Computed values

According to r²SCAN+rVV10, AuAsI (space group P1̄) has a magnetic moment per atom of 0.00 μB/atom.
According to r²SCAN+rVV10, SnBi₃Ba₄O₁₂ (space group R3̄) has a magnetic moment per atom of 0.00 μB/atom.
According to DFT (PBEsol), MoNb₄Sc₄C₄N₅ (space group P3̄m1) has a magnetic moment per atom of 0.00 μB/atom.
At the r²SCAN+rVV10 level, Mn₄Sb₂S₇ (space group P1̄) shows a magnetic moment per atom of 0.00 μB/atom.
At the r2SCAN meta-GGA level, W₂NaCs₃O₆S₂ (space group P3̄m1) shows a magnetic moment per atom of 0.00 μB/atom.
According to r2SCAN meta-GGA, Cu₄Pd₃Ni (space group Im3̄m) has a magnetic moment per atom of 0.10 μB/atom.
At the r2SCAN meta-GGA level, RuZrSi (space group P6̄2m) shows a magnetic moment per atom of 0.00 μB/atom.
According to r2SCAN meta-GGA, GaP (space group R3m) has a magnetic moment per atom of 0.00 μB/atom.
At the r2SCAN meta-GGA level, Cu3ZnMnS5 (space group R3m) shows a magnetic moment per atom of 0.00 μB/atom.
According to r²SCAN+U, VGa₂Cu₃O₆ (space group Cmcm) (remark: the magnetic order is undecided) has a magnetic moment per atom of 0.17 μB/atom.
According to r²SCAN+rVV10, BiNaCl₄ (space group P2₁2₁2) has a magnetic moment per atom of 0.00 μB/atom.
At the DFT-LDA level, LiSi2As3 (space group Cmc21) shows a magnetic moment per atom of 0.00 μB/atom.
At the r²SCAN+rVV10 level, Sn3GeO4 (space group R3) shows a magnetic moment per atom of 0.00 μB/atom.
According to HSE06 hybrid DFT, Al₄GaAs₅ (space group R3m) has a magnetic moment per atom of 0.00 μB/atom.
At the r2SCAN meta-GGA level, orthorhombic HfCaO₃ shows a magnetic moment per atom of 0.00 μB/atom.
According to r2SCAN meta-GGA, Rh2As (space group Fm-3m) has a magnetic moment per atom of 0.00 μB/atom.